Relaxed structures from a DFT study of N on O's site next to Zr on La's site in La2O3 (P-3m1); on the O site with 6 La at a mean 2.73 Å

They can include metastable forms, forms that only their symmetry keeps from distorting, and reference structures, such as a clean host or a free molecule. Many lattices were held, and may come from another functional. Learned potentials proposed many of the starting structures, and made any amorphous part.

A supercell with the defect (47 La, 1 N, 71 O and 1 Zr atoms, charge +1, net moment 1 μB), relaxed in HSE06:
120
Lattice="0 13.6321 0 11.8057 -6.816 0 0 -6.816 -12.254" pbc="T T T"
O 9.782 -10.235 -12.244
O 3.936 -6.858 -12.228
O 0 -6.789 -12.235
O 7.897 -6.85 -12.229
O 5.904 -3.487 -12.212
O 7.833 0.039 -12.199
O 5.806 3.445 -12.16
O 2.012 3.457 -12.233
La 1.938 5.728 -10.823
La 11.789 -11.343 -10.747
La 5.869 -8.004 -10.736
La 9.805 -7.952 -10.723
La 3.962 -4.558 -10.713
La 7.855 -4.57 -10.721
La 1.964 -1.101 -10.733
La 5.9 -1.107 -10.709
La 9.824 -1.127 -10.739
La 0.01 2.285 -10.729
La 7.847 2.262 -10.718
La 3.931 2.36 -10.727
O 9.851 -5.671 -10.069
O 1.965 -5.644 -10.08
O 3.929 -2.28 -10.084
O 7.856 -2.288 -10.093
O 11.802 -2.25 -10.084
O 0 -2.245 -10.098
O 9.832 1.142 -10.078
O 7.841 -9.082 -10.047
O 5.902 -5.753 -10.027
O 2.022 1.172 -10.03
O 5.828 1.167 -10.018
O 3.861 4.609 -9.979
O 2.045 5.673 -8.395
O 11.803 -11.339 -8.306
O 9.821 -7.953 -8.292
O 7.834 -4.576 -8.278
O 1.971 -1.102 -8.295
O 5.901 -1.114 -8.286
O 9.817 -1.138 -8.314
O 0.016 2.287 -8.272
O 7.865 2.254 -8.297
O 3.958 -4.57 -8.235
O 3.936 2.608 -8.158
O 5.701 5.501 -8.237
Zr 3.762 4.709 -7.825
La 11.796 -9.07 -7.656
La 11.804 -2.238 -7.685
La 1.94 7.957 -7.663
La 5.895 -5.78 -7.639
La 9.838 -5.676 -7.647
La 3.933 -2.257 -7.647
La 7.859 -2.28 -7.65
La 9.839 1.134 -7.648
La 1.995 1.164 -7.646
La 5.877 1.191 -7.612
La 7.84 4.516 -7.624
O 3.858 6.389 -6.381
N 2.306 3.632 -6.339
O 7.8 -6.893 -6.179
O 3.94 0.085 -6.202
O 0.046 6.796 -6.245
O 1.981 -3.379 -6.134
O 5.905 -3.388 -6.07
O 9.831 -3.423 -6.139
O 0.002 0.031 -6.118
O 7.881 -0.018 -6.107
O 9.845 3.42 -6.124
O 6.098 3.323 -5.959
La 2.061 5.653 -4.663
La 9.831 -7.977 -4.602
La 11.728 -4.579 -4.609
La 7.814 -4.547 -4.618
La 3.945 -4.431 -4.611
La 9.867 -1.154 -4.623
La 1.949 -1.079 -4.623
La 5.958 -1.128 -4.607
La 4.015 2.3 -4.623
La 7.9 2.256 -4.595
La 5.929 5.581 -4.626
La 0.036 9.099 -4.628
O 2.033 7.928 -4.053
O 9.785 -5.693 -3.966
O 7.906 -2.285 -3.95
O 3.93 -2.208 -3.981
O 9.914 1.109 -3.969
O 1.963 1.204 -4.007
O 0.058 4.517 -4.034
O 5.834 7.899 -4.041
O 0.005 11.374 -3.966
O 5.938 1.105 -3.92
O 3.979 4.527 -3.87
O 7.908 4.536 -3.899
O 7.808 -4.553 -2.178
O 11.758 -4.544 -2.193
O 5.932 -1.16 -2.161
O 9.881 -1.15 -2.179
O 1.955 -1.09 -2.187
O 3.957 2.249 -2.154
O 1.989 5.685 -2.189
O 0.057 9.098 -2.205
O 3.942 9.135 -2.216
O 7.912 2.25 -2.139
O 5.931 5.659 -2.136
O 9.843 5.689 -2.139
La 1.96 1.185 -1.556
La 0.048 4.546 -1.552
La 9.798 -5.671 -1.51
La 7.907 -2.27 -1.518
La 3.931 -2.232 -1.535
La 5.929 1.122 -1.509
La 9.895 1.135 -1.526
La 3.945 4.523 -1.494
La 7.888 4.518 -1.495
La 2.001 7.938 -1.549
La 5.86 7.915 -1.546
La 0.003 11.366 -1.531
O 1.945 3.413 -0.052
O 9.895 3.393 -0.006
O 0.07 6.872 -0.004
O 3.934 6.861 -0.027
